Calculated properties

kinetic Monte Carlo on r2SCAN (VASP) predicts that O-covered Ir(111) prepared by dosing 10 L of O₂ at 450 K has an oxygen coverage of 0.24 ML. kinetic Monte Carlo on r2SCAN (our DFT code) gives O-covered Al(111) prepared by dosing 300 L of O₂ at 600 K an oxygen coverage of 0.98 ML.